Computed values

Within hybrid DFT (HSE06), Bi1 O6 Sr2 Ta1 (P-1) is found to have a net magnetic moment μ of 0.00 μB/atom.
Within DFT (r2SCAN), Cu2 P2 Zr1 (P-3m1) is found to have a ρ(300 K) of 22.7 μΩ cm.